Task: estimate the PBEsol result for CdMg2ZnO4 (Amm2).
Answer: density 4.472 g/cc, nearest-neighbor distance averaged over all atoms 1.986 Å, unit-cell edge length a 3.330 Å, cell length b 7.887 Å, c 8.211 Å and average distance from Zn to its 4 nearest neighbors 2.010 Å

Task: estimate the PBE result for TiGe3As4O2 (P1).
Answer: density 4.324 g/cc, nearest-neighbor distance averaged over all atoms 2.086 Å, unit-cell edge length a 6.296 Å, cell length b 6.373 Å, c 6.377 Å and mean nearest-neighbour distance of Ge 1.859 Å

Task: estimate the PBE result for Na2TaNbS6 (R3).
Answer: density 3.903 g/cc, nearest-neighbor distance averaged over all atoms 2.407 Å, unit-cell edge length a 6.697 Å, c 16.83 Å and average distance from Na to its 6 nearest neighbors 2.922 Å

Task: estimate the PBEsol result for Si2Se3S (C2).
Answer: density 3.675 g/cc, nearest-neighbor distance averaged over all atoms 2.223 Å, unit-cell edge length a 10.52 Å, cell length b 5.773 Å, c 5.680 Å and lattice angle β of the conventional cell 121.6 °